Calculated properties

- HfNb2 in Cmmm: PET-MAD-S 1.6 (machine-learned potential) E_f 0.06 eV/atom
- Cu2MgSnS2Se2 in C2: HSE06 E_f -0.70 eV/atom